DFT results

According to HSE06 on r2SCAN+rVV10 geometries, layered hexagonal (held flat) AlN with Mg on 16.7% of the cation sites and Hf on 16.7% of the cation sites (clamped to the wurtzite phase's (0001) plane at +1% biaxial strain, one quasi-random Al32Mg8Hf8N48 cell) (remark: not checked against measurements) has a valence-band edge referenced to that of the wurtzite film, with anion-site alignment of 0.78 eV and a conduction-band edge referenced to that of the wurtzite film, with anion-site alignment of -0.67 eV.